Calculated properties

When Ni3PdTi4 [Cm, monoclinic] is calculated with RPA@r2SCAN (remark: doubtful: it includes the strain energy of another functional's geometry), the energy of mixing ΔE_mix (reference states: NiTi and PdTi, both in space group P21/m) is 39.05 meV atom⁻¹.